1. LaPd4ZnAl2 (space group R-3m, No. 166), Ga dopant on a Zn site (Ga_Zn), 1 in 4: GGA-PBEsol near-Fermi-level density of states (DOS, window half-width ≈ 0.4 eV) 0.465 states/eV per atom
2. Li2Sn2Se3 (space group P-1, No. 2), Pd dopant on a Li site (Pd_Li), 1 in 10: GGA-PBEsol lattice parameter a 4.254 Å, b-axis lattice constant 6.605 Å, lattice constant c 6.724 Å, ⟨dNN⟩ (dopant site, 6-fold coordination) 2.667 Å, lattice volume change on a per-atom basis -1.181 %
3. InAl5N3P3 (space group P3m1), neutral P vacancy (next to 1 Al and 3 In), 48-atom cell, from the pure elements: GGA-PBEsol defect formation energy -0.7 eV
4. ThSi2-type YSi2, Ta dopant on an Y site (Ta_Y), 1 in 10: MACE-MPA-0 (machine-learned potential) ΔE_sub 3.0 eV
5. ZrTi2GeO8 (space group Cmm2), (010) surface, 9.9 Å film: HISS ionization potential (IP) 8.7 eV
6. CaPd4In2, (100) film, about 12 Å thick (on the ordered crystal's own axes), with Sr for the outermost Ca: GGA-PBEsol avg. NN distance rNN 2.666 Å, thickness excluding van der Waals radii 10.76 Å, shortest interatomic distance between a substituted site and the remainder of the film 2.930 Å
7. Te4O6ClF3 (space group P1, No. 1): r2SCAN+D3(BJ) E_form -1.4 eV per atom
8. RhAl5 (space group I4/mcm, No. 140), neutral Al vacancy (V_Al) (2-fold site), 48-atom cell, Al-rich: optB88-vdW (remark: doubtful: it includes the strain energy of another functional's geometry) defect formation energy 1.4 eV